DFT results

| Compound | Case | Functional | Electron affinity [eV] |
|---|---|---|---|
| Ga2 O3 | (100)-cut slab, around 12 angstroms thick, outermost gallium swapped out for aluminum | DFT-PBEsol | 4.23 |